Relaxed structures from a DFT study of the aqueous oxidation of the Ge-Si bond of GeH2F-SiH3 (a cluster model of SiGe) by HO2⁻; 3 further explicit waters, multistep oxidation

They can include metastable forms and fragments. Learned potentials proposed many of the starting structures.

The reactants' complex (1 F, 1 Ge, 12 H, 5 O and 1 Si atoms, charge -1, singlet), relaxed in B3LYP-D4 in a continuum of water:
20
pbc="F F F"
F 1.556 -1.52 0.862
Ge 2.229 0.028 1.564
Si 2.151 1.64 -0.204
O -1.345 -0.488 -0.234
O -1.164 -1.777 0.436
O -1.548 1.253 1.716
O -3.772 -0.662 -1.219
O 0.146 -0.667 -2.388
H 3.636 -0.41 2.005
H 1.307 0.27 2.77
H 2.842 2.859 0.287
H 2.869 1.096 -1.381
H 0.748 1.959 -0.551
H -0.206 -1.771 0.633
H -0.706 1.219 2.192
H -1.448 0.581 0.967
H -3.683 -1.158 -2.046
H -2.833 -0.607 -0.85
H -0.341 -1.245 -2.992
H -0.438 -0.601 -1.566

The products' complex (1 F, 1 Ge, 12 H, 5 O and 1 Si atoms, charge -1, singlet), relaxed in B3LYP-D4 in a continuum of water:
20
pbc="F F F"
F 2.465 1.444 -0.52
Ge 1.189 0.353 0.574
Si -0.16 -2.3 1.835
O -0.178 -0.714 1.448
O 1.013 -0.691 -0.928
O -2.502 0.326 0.472
O -1.245 0.496 -2.049
O 0.726 2.592 -2.304
H 2.336 -0.045 1.51
H 0.336 1.614 0.708
H -0.805 -3.137 0.785
H 1.233 -2.795 2.016
H -0.902 -2.523 3.105
H 1.405 2.233 -1.69
H -2.653 1.169 0.926
H -1.683 -0.046 0.891
H -0.474 -0.044 -1.759
H -1.787 0.546 -1.23
H 1.704 -0.431 -1.558
H -0.015 1.954 -2.231

An intermediate (1 F, 1 Ge, 12 H, 5 O and 1 Si atoms, charge -1, singlet), relaxed in B3LYP-D4 in a continuum of water:
20
pbc="F F F"
F 1.632 2.095 -0.049
Ge 1.412 0.058 -0.177
Si -0.295 0.409 -1.816
O 1.194 -2.503 -1.428
O 1.17 -1.945 -0.087
O -2.212 0.496 1.449
O -0.419 2.702 1.484
O -1.286 -2.131 0.984
H 1.168 0.051 1.342
H 2.872 -0.044 -0.66
H -1.03 1.672 -1.55
H -1.276 -0.705 -1.854
H 0.326 0.527 -3.164
H 2.137 -2.703 -1.559
H -1.778 -0.372 1.3
H -1.505 1.176 1.443
H 0.361 2.545 0.891
H -0.914 3.42 1.062
H -0.38 -2.133 0.569
H -1.178 -2.613 1.818

An intermediate (1 F, 1 Ge, 12 H, 5 O and 1 Si atoms, charge -1, singlet), relaxed in B3LYP-D4 in a continuum of water:
20
pbc="F F F"
F -0.432 1.817 1.745
Ge -0.887 1.301 -0.351
Si -1.889 -0.567 0.735
O 0.562 -1.142 -2.664
O 0.37 -1.959 -1.487
O 2.308 -1.092 0.181
O -1.127 0.805 -2.223
O 1.566 0.344 2.372
H -1.666 2.63 -0.383
H 0.631 1.423 -0.531
H -2.603 -1.456 -0.221
H -2.887 -0.089 1.731
H -0.872 -1.373 1.456
H 1.064 -1.613 -0.861
H 2.909 -0.521 -0.322
H 2.03 -0.543 0.962
H -0.118 -0.403 -2.529
H -2.043 0.556 -2.417
H 0.797 0.953 2.154
H 2.285 0.929 2.654

An intermediate (1 F, 1 Ge, 12 H, 5 O and 1 Si atoms, charge -1, singlet), relaxed in B3LYP-D4 in a continuum of water:
20
pbc="F F F"
F 2.293 1.403 -1.451
Ge 1.294 0.487 -2.801
Si -0.844 -0.134 -1.279
O -2.459 -1.663 0.221
O -2.155 -0.266 -0.06
O -0.803 0.734 2.22
O -0.868 -1.999 2.435
O 1.624 1.63 1.161
H 1.443 1.622 -3.899
H 2.483 -0.457 -3.26
H -1.51 -0.796 -2.424
H -0.923 1.343 -1.127
H 0.155 -0.945 -0.54
H -0.018 -2.392 2.184
H 0.047 1.048 1.831
H -1.374 0.53 1.447
H -0.694 -1.026 2.488
H 2.359 1.21 1.632
H -1.893 -1.852 1.017
H 1.843 1.522 0.207

An intermediate (1 F, 1 Ge, 12 H, 5 O and 1 Si atoms, charge -1, singlet), relaxed in B3LYP-D4 in a continuum of water:
20
pbc="F F F"
F 1.978 -1.609 0.287
Ge 0.7 -3.078 0.225
Si -1.136 0.397 2.539
O -1.088 0.993 0.955
O -0.087 2.052 0.935
O -1.324 -0.318 -1.53
O 0.694 0.921 -2.909
O 1.855 0.94 -0.392
H -0.428 -2.232 1.011
H 0.105 -2.603 -1.213
H -2.219 -0.607 2.491
H 0.169 -0.193 2.906
H -1.472 1.51 3.456
H -0.107 0.506 -2.5
H -1.277 0.143 -0.665
H -0.882 -1.176 -1.359
H 1.537 0.958 -1.325
H 0.408 1.805 -3.185
H 1.896 -0.018 -0.15
H 0.677 1.609 0.425

An intermediate (1 F, 1 Ge, 12 H, 5 O and 1 Si atoms, charge -1, singlet), relaxed in B3LYP-D4 in a continuum of water:
20
pbc="F F F"
F 2.875 1.188 2.164
Ge 1.632 0.308 1.032
Si 1.879 1.759 -0.849
O -0.96 0.077 -0.624
O 0.132 -0.832 -0.286
O -1.229 -2.501 1.396
O -1.003 0.017 -3.235
O -2.612 -0.137 1.373
H 2.338 -1.059 1.063
H 0.435 0.472 1.98
H 3.252 2.331 -0.827
H 1.694 1.033 -2.129
H 0.915 2.886 -0.778
H -0.305 -1.537 0.263
H -1.858 -1.749 1.536
H -1.754 -3.195 0.971
H -0.979 0.044 -2.222
H -0.163 0.415 -3.506
H -2.316 0.455 2.08
H -1.973 0.027 0.598
